Calculated properties

monoclinic Bi7PmLa7IO32 (P2)
functional: r2SCAN meta-GGA
mean atomic volume: 14.8 Å^3/atom

trigonal NaNb6O11B2 (P-3m1)
functional: r2SCAN meta-GGA
formation enthalpy: -2.34 eV/atom

ThHf2ZrN4 (R-3m)
functional: r2SCAN meta-GGA
formation enthalpy: -1.86 eV/atom

orthorhombic silver metagermanate (P2_12_12_1)
functional: r2SCAN meta-GGA
G: 17 GPa
Young's modulus E: 49 GPa

hexagonal PrRh4Hg2B2 (praseodymium rhodium mercury boride) (P6/mmm)
functional: r2SCAN meta-GGA
K0: 123 GPa

monoclinic Cu12Sr5GeSi6Se24 (130) surface (C2)
functional: r2SCAN meta-GGA
specific surface energy: 0.34 J/m^2

LiBeAl3Si33C36 (Cm)
functional: r2SCAN meta-GGA
magnetization M: 0.00 μB per atom

monoclinic CaSc7V7O32S (100) surface (Cm)
functional: r2SCAN meta-GGA
specific surface energy: 0.82 J/m^2

hexagonal KLaAu2Sb2 (potassium lanthanum gold antimonide) (P6_3/mmc)
functional: r2SCAN meta-GGA
calculated density: 7.64 g/cm3
cohesive energy (E_coh): 3.66 eV/atom
density of states at the Fermi energy: 0.132 per eV per atom

monoclinic Dy9Nd6H4O15F11 (Cm)
functional: HSE06 hybrid DFT
remark: 4f levels left out
calculated bandgap: 5.43 eV

cubic Be10Ge3Te16 (110) surface (P-43n)
functional: r2SCAN+rVV10
specific surface energy: 0.57 J/m^2

LuAg4Sc3S8 (R3m), (01-12) surface
functional: r2SCAN meta-GGA
specific surface energy: 0.47 J/m^2

orthorhombic barium digermanide
functional: HSE06 hybrid DFT
calculated bandgap: 0.99 eV
experiment: band gap 1.0 eV (orthorhombic)

Co14Al (P42/mnm), (100) surface
functional: r2SCAN meta-GGA
specific surface energy: 2.38 J/m^2

In4SnTe4 (I-43m)
functional: r2SCAN+rVV10
G: 12 GPa
Young's modulus E: 31 GPa

tetragonal intermetallic MgNi (P4/nmm)
functional: r2SCAN meta-GGA
remark: the magnetic order is undecided
magnetization M: 0.00 μB per atom